[LAK with a full core hole on r²SCAN geometries] a-In–Ga–Zn–O with cation ratio In:Ga:Zn = 1:3:2, O atom (neighbours Ga at 1.85 Å (which has 4 O), Ga at 1.87 Å (4 O), In at 2.13 Å (5 O)), sample 7, generated by quenching, no defect introduced, smeared by 1 eV, energy axis anchored to the peak position measured for ZnO (remark: not checked against measurements; a learned potential made the glass): peak cross-section of the O K-edge absorption (1st of 5 peaks) = 1.01 Mb, peak cross-section of the O K-edge absorption (2nd of 5 peaks) = 1.02 Mb, peak cross-section of the O K-edge absorption (3rd of 5 peaks) = 0.99 Mb, peak cross-section of the O K-edge absorption (4th of 5 peaks) = 0.52 Mb, peak cross-section of the O K-edge absorption (5th of 5 peaks) = 0.42 Mb
[DD-PBE0 on HSE06 geometries] α-Al2O3 (R-3c), Rh_{Al}, charge +2, spin 1, about C1 symmetry, nucleus: O with 1 Rh at 1.84 Å and 3 Al at 1.93 to 2.11 Å, 1.84 Å from the atom with the most spin: isotropic ¹⁷O hyperfine coupling a = -15.1 MHz, axial ¹⁷O hyperfine coupling b (A∥ = a + 2b) = -14.2 MHz, quadrupole coupling eQVzz/h of ¹⁷O = -3.44 MHz, net spin on the atom (in its Voronoi cell) = 0.304 electrons
[r²SCAN] rhombohedral InGaZnO4 (R3m) with As substituting for 11.1% of the Zn (1.4×10²¹ dopants per cm³), structure with Ga and Zn occupying different layers, periodically repeated neutral dopant, undoped r2SCAN lattice parameters, site symmetry 1, scalar-relativistic (remark: the same calculation in HSE06 missed its lab check; another form is close in energy, and other methods may prefer it): calculated change in the band gap on doping (between the host-like band edges) = 0.267 eV
[HSE06 ΔSCF on r²SCAN+rVV10 geometries] beta-Ga2O3 (010) (clean surface), surface Ga atom (bonded to 3 O, and to Cl of the adsorbate; 0.1 Å below the adsorbate-free surface's top heavy atom; one of 4 alike) beside reacted Si2Cl6 (split into Cl4Si2 (on O) and 2 × Cl (on Ga)), areal coverage of 0.73 per square nanometer (remark: its lab check passed, but had no case like this; the surface is metastable, as it has a lower form; other products may be lower): core-level Ga 2p3/2 binding-energy shift (relative to the substrate's own line) = 0.32 eV
[r²SCAN] a-GaZnO (Ga:Zn = 1:1), Zn atom (bonded to 5 O; 2.95 Å from the defect) at interstitial H (charge -1; as a hydroxyl; nearest metals Zn at 2.3 Å, Zn at 2.4 Å, Ga at 2.6 Å, Zn at 2.9 Å and Ga at 2.9 Å) (remark: not checked against measurements; a learned potential made the glass; metals trap two of the electrons; includes a lasting rearrangement of the glass; without the cell's charged background, about 0.2 eV higher per unit of positive charge; with the core hole its sign may differ): initial-state Zn 1s binding-energy shift (relative to its element's mean in the defect-free film) = 0.09 eV, initial-state Zn 1s binding-energy shift (relative to the same atom without the defect) = 0.32 eV
[r²SCAN] zinc blende BeO, at zero stress: lattice constant a = 3.797 Å
[harmonic transition-state theory on rev-vdW-DF2] N(CH3)2(a) → CH3NCH2(a) + H(a) on Si-terminated NbSi2(10-12) predosed to a coverage of 5.9 C atoms/nm², cell cross-section 1.53 nm^2 (remark: this method missed its lab check on clean surfaces' barriers; the surface itself rearranges; the layer rearranges into a lower form than its reference; the layer has a lower arrangement that the search missed; counts from the reactant's rearranged layer; the top may be too high, as its layer is in a higher form than the reactant's; the search may have missed a lower arrangement of the layer; the layer is metastable; a lower path, on which other bonds change too, may exist; the barrier may be too low, as DFT didn't follow the whole path): log10 of the forward rate constant in s⁻¹ (200 °C) = -1.3, log10 of the forward rate constant in s⁻¹ (300 °C) = 1.1, log10 of the forward rate constant in s⁻¹ (400 °C) = 2.7
[GGA-PBEsol] m-HfO2(001), aminated, with bridging NH2 and bridging OH densities of 3.8 and 3.8 per nm² respectively, band of the Hf-N stretch of NH bonded to three Hf (mixed with the bend of NH bonded to three Hf; the higher in wavenumber of 2 such; one mode per cell) at the reacting site after the step N-H* + HfCl4 → N-HfCl3* + HCl, supercell cross-section 1.1 nm² (remark: not checked against measurements; the product may have lower forms): infrared intensity (per cell, field normal to the surface) = 5.0 km/mol
[r²SCAN+rVV10] Si(100)-(2×1) with the dangling bond of each dimer atom saturated by H, gain peak (mostly the antisymmetric C-H stretch of CH3 bonded to C) in the infrared difference spectrum (after less before, reacting groups only, field normal to the surface, 20 cm-1 line width) of the step Si-H* + Mo(NtBu)2(NMe2)2 → Si-Mo(NtBu)2(NMe2)* + HNMe2, supercell cross-section 1.2 nm² (remark: the product may have lower forms): harmonic wavenumber = 3101 cm-1
[ωB97M-V/C-PCM//B3LYP-D4] H2O attack on the Si–Si bond of the silicon model cluster Si(OH)3–Si(OH)3 in aqueous solution, in neat water with 3 additional explicit waters, associative route (remark: this method missed its lab check; the change with temperature is unreliable): log10 of the Eyring rate per bond in s⁻¹ (80 °C, in pure water) = -5.9, log10 of the Eyring rate per bond in s⁻¹ (160 °C, in pure water) = -4.3
[HSE06] As on Ga's site with added H near the interface of Al2O3 on As-terminated In0.5Ga0.5As(001), at a depth of 2.3 Å in In0.5Ga0.5As, measured from interface 1 between its upper As-terminated (001) face and Al2O3 (remark: one site in one model): net spin moment (charge state -1) = 0.00 μB
[r²SCAN] zinc-blende SiGe (F-43m), H_{i}-O_{i}, ordered compound, not a random alloy, M_tot(q = +1) = 0 μB, M_tot(q = 0) = 1 μB, q = 0 in a local, not global, energy minimum (remark: one charge is never the lowest (negative U); one charge would lose its carrier to a band; depends on the cell's size; this method missed its lab check): transition level above valence band (+1/0) = 0.79 eV, transition level below conduction band (+1/0) = -0.01 eV